A free-standing (110) nanofilm (thickness 1.14 nm) of WSi2 (#139) (thickness: 5 atomic layers, adsorbate: H (ordered, top side only), coverage: 5.6 atoms/nm²) was studied in DFT-r2SCAN, where its height of H above the film's highest atom equals 1.65 Å and its shortest distance from adsorbed H to W equals 1.74 Å.